DFT results

amorphous SiO₂ surface with OH at an areal density of 4.1 nm⁻², intact adsorbed 3-hexyne, 0.69 nm⁻² coverage by r2SCAN on r2SCAN+rVV10 geometries (remark: one small patch, and a learned potential made the glass; the surface is metastable, as it has a lower form) -> ΔE_vac relative to the adsorbate-free surface -0.22 eV
amorphous HfO₂ surface with OH at an areal density of 6.7 nm⁻², intact adsorbed SiF4, 0.84 nm⁻² coverage by r2SCAN on r2SCAN+rVV10 geometries (remark: one small patch, and a learned potential made the glass) -> ΔE_vac relative to the adsorbate-free surface 0.98 eV
clean amorphous InGaZnO₄, intact adsorbed MeOH, 0.86 nm⁻² coverage by r2SCAN on r2SCAN+rVV10 geometries (remark: one small patch, and a learned potential made the glass) -> ΔE_vac relative to the adsorbate-free surface -0.68 eV
amorphous Al₂O₃ surface with OH at an areal density of 7.2 nm⁻², intact adsorbed AlMe3, 0.90 nm⁻² coverage by r2SCAN on r2SCAN+rVV10 geometries (remark: one small patch, and a learned potential made the glass; the surface is metastable, as it has a lower form; at best metastable, as a reacted form is lower; a bond of the surface opens) -> ΔE_vac relative to the adsorbate-free surface 0.69 eV